First-principles data

r2SCAN gives AuNbTi [P21/m, monoclinic] an average partial charge on titanium by Bader partitioning of 1.17 e, an average partial charge on niobium by Bader partitioning of -0.06 e and an average partial charge on gold by Bader partitioning of -1.11 e. r2SCAN gives RhLaSi2 [Pnma, orthorhombic] an E_f of -0.97 eV atom⁻¹. r²SCAN+rVV10 predicts that HgGdFrS3 [Cmcm, orthorhombic] has a density of states effective mass for electrons of 0.34 mₑ, an effective density of states for electrons at T = 300 K of 5e+18 cm^-3, an energy distance to the next-lowest conduction band with the same spin orientation of 0.53 eV, a hole effective mass of 1.4 mₑ, a density of states effective mass of holes of 2.0 mₑ and a Nv at 300 K of 6.9e+19 cm^-3. r2SCAN gives V2KSbO8 [C2/m, monoclinic] a Bader volume averaged over K sites of 20.6 Å3, a Bader volume averaged over V sites of 7.7 Å3, a Bader volume averaged over Sb sites of 8.7 Å3 and a Bader volume averaged over O sites of 17.4 Å3. r²SCAN shifted to the HSE06 gap predicts that Mg2SrP2 [P-3m1, trigonal] has a calculated blueshift of the absorption onset from the bandgap of 0.87 eV, an E_onset (direct absorption, α = 10/μm) of 3.17 eV, a direct absorption coefficient at 589 nm of 0.00 per μm and an ideal PCE at 0.5 μm absorber thickness (direct transitions only) of 3.1 %. r²SCAN+rVV10 predicts that C24H20Cl2N4 [P-1, triclinic] has an EFG tensor eigenvalue Vzz for Cl of 33.7 ×10²¹ V/m², an electric field gradient asymmetry η at the chlorine nucleus of 0.20, a size of the Cl NMR quadrupolar coupling CQ of 66.6 MHz and a highest-frequency Cl NQR line of 33.5 MHz. r²SCAN+rVV10 shifted to the HSE06 gap predicts that Cd2KCl5 [Cmcm, orthorhombic] has a refractive index for 589 nm light polarised parallel to the a-axis of 1.82, a real part of the refractive index for E ∥ b at 589 nm of 1.82 and an index of refraction for c-polarized light (589 nm) of 1.84. r2SCAN gives ZnAu2CuMg2Sc2 [P-4m2, tetragonal] an EFG tensor eigenvalue Vzz for Zn of -0.06 ×10²¹ V/m², an electric field gradient asymmetry η at the zinc nucleus of 0.00, a size of the Zn NMR quadrupolar coupling CQ of 0.181 MHz and a highest-frequency Zn NQR line of 0.054 MHz. r2SCAN predicts that ZnEu2P2 [Cmc21, orthorhombic] has a shear modulus μ of 31.3 GPa, a modulus of elasticity in tension of 78.9 GPa, a Poisson's ratio σ of 0.26, a ρ of 6.10 g/cm3, a bulk modulus (K) of 54.2 GPa and a universal anisotropy index A^U of 0.97. r2SCAN gives La4MgGa2 [R-3m] a Bader volume averaged over La sites of 29.4 Å3, a Bader volume averaged over Mg sites of 18.4 Å3 and a Bader volume averaged over Ga sites of 36.7 Å3. r2SCAN predicts that Cu2Ni15Sr2 [R-3m, rhombohedral] has a Drude plasma frequency of 3.24 eV, a Fermi velocity vF (rms) of 2.31 ×10⁵ m/s, a ρ0 × λ of 15.4 ×10⁻¹⁶ Ω m², a plasma frequency along the direction where it is lowest of 3.17 eV, a plasma frequency along the direction where it is highest of 3.28 eV and a ρλ product along the best axis of 15.3 ×10⁻¹⁶ Ω m². r2SCAN predicts that InPdNaF6 [P-31c, trigonal] has an average volume per atom of 14.2 Å³/atom. r²SCAN+rVV10 predicts that C6H8AuCl5N4 [C2/c] has a dE_g/dP of -151 meV/GPa, a calculated slope of Eg versus the natural logarithm of volume of 2.50 eV, a calculated derivative of the smallest direct gap with respect to ln V of 2.47 eV and a bulk modulus (K) of 16.5 GPa. r²SCAN+rVV10 predicts that Y5SrTe6 [C2/m, monoclinic] has an E_f of -1.61 eV atom⁻¹. r²SCAN+rVV10 predicts that Tl2Mg2USe6 [C2/m] has an average volume per atom of 27.7 Å³/atom. r²SCAN+rVV10 predicts that Lu2BaSe4 [Pnma, orthorhombic] has an occupied Se 4p band center relative to the valence band maximum of -2.02 eV.